Computed values

crystal; symmetry; functional; result
Sc5AsTe5; C2/m; r2SCAN+rVV10; "Drude plasma energy ħΩ_p 3.00 eV; rms band velocity at the Fermi level 4.67 ×10⁵ m/s; resistivity–mean free path product (ρλ) 26.6 ×10⁻¹⁶ Ω m²; smallest intraband plasma frequency 2.60 eV; Drude plasma energy (maximum over directions) 3.34 eV; product of bulk resistivity and mean free path (ρ_0λ) along the optimal axis 23.3 ×10⁻¹⁶ Ω m²"
Cu13Al3; Amm2; r²SCAN; "reflectivity at 450 nm 52 %; reflectivity at 550 nm 57 %; reflectivity at 633 nm 84 %; reflectivity at 650 nm 86 %"
Nb6IrSn intermetallic; Pm-3; r²SCAN; "Nb-site V_zz -7.66 ×10²¹ V/m²; electric field gradient asymmetry η at the niobium nucleus 0.53; Nb quadrupolar coupling magnitude 59.2 MHz; highest ν_NQR(Nb) 9.65 MHz; Ir-site V_zz 0.00 ×10²¹ V/m²; Sn-site V_zz 0.00 ×10²¹ V/m²"
strontium manganese oxide (Sr7Mn4O15); P21/c; r2SCAN+U; "occupation n_3d per Mn atom 4.8; DOS-weighted average of E − E_VBM over occupied Mn 3d states -3.50 eV; occupation n_2p per O atom 5.1; DOS-weighted average of E − E_VBM over occupied O 2p states -1.89 eV"
RuRh5Ga6; Immm; r²SCAN; avg. Im ε_inter for λ from 800 to 2500 nm 20
LaYRhPt intermetallic; Amm2; r²SCAN; "modulus of elasticity in shear 27.1 GPa; elastic modulus 74.1 GPa; Poisson's ratio σ 0.37; D_calc 9.50 g/cc; inverse volume compressibility 93.5 GPa; universal anisotropy index A^U 1.8"
SrHgUBr6; P-31c; r2SCAN+rVV10; average volume per atom 40 Å3/atom
K2Bi2Al2O7; P-3m1; r2SCAN + spin-orbit coupling; "VB spin splitting 0.00 meV; valence-band spin-splitting strength α_v 0.00 eV Å; CB spin splitting 0.00 meV; spin-splitting coefficient α_CB 0.00 eV Å"
Li5NiOF5; P4/mmm; r2SCAN+U; electron effective mass m* 24.00 m_0
titanium gold nitride (Ti2AuN); Cmcm; r²SCAN; "reflectivity at 450 nm 51 %; reflectivity at 550 nm 54 %; reflectivity at 633 nm 53 %; reflectivity at 650 nm 54 %"
Mn3Rh3Pt2; Cmmm; r²SCAN; Mn-projected spin moment magnitude from a calculation with spin-orbit coupling 3.86 μB
BaScPd2 intermetallic; P4/mmm; r²SCAN; "Sc quadrupolar coupling magnitude 13.7 MHz; highest ν_NQR(Sc) 2.94 MHz; Pd-site V_zz -1.16 ×10²¹ V/m²; electric field gradient asymmetry η at the palladium nucleus 0.00; Pd quadrupolar coupling magnitude 18.6 MHz; highest ν_NQR(Pd) 5.58 MHz"
V4GaGeC2; P-6m2; r²SCAN; enthalpy of formation -0.6 eV/atom
ZnMnTeO6; P-31c; r2SCAN+U; total magnetic moment per atom 0.0 μB per atom
rubidium sodium lutetium chloride (Rb2NaLuCl6); Fm-3m; r2SCAN+rVV10; enthalpy of formation -2.5 eV/atom
ScZrAs2; I41/amd; r²SCAN; "reflectivity at 450 nm 40 %; reflectivity at 550 nm 37 %; reflectivity at 633 nm 34 %; reflectivity at 650 nm 34 %"